When a monoclinic BaGe2F6(110) slab in C2/c (a half-occupied layer of F termination above GeF, from the bulk band edges) is calculated with HSE06, the CBM depth below vacuum is 1.27 eV. We ran r2SCAN on an orthorhombic Hf2Sr3O7(110) slab in Ccce (O (out of SrO2) termination above SrO (out of SrO2) and HfO, from the bulk band edges) and found that its CBM depth below vacuum is 0.99 eV. We ran HSE06 on an orthorhombic Cs2SiAs2(110) slab in Ibam (Cs termination above As, from the bulk band edges) (remark: The ionisation energy lies outside the usual range, so it may be wrong) and found that its CBM depth below vacuum is 0.00 eV. When a monoclinic Sm2C3N6(010) slab in C2/m (Sm2C3N6 termination above Sm2C3N6, from the bulk band edges) is calculated with r2SCAN (remark: 4f levels left out), the CBM depth below vacuum is 2.72 eV.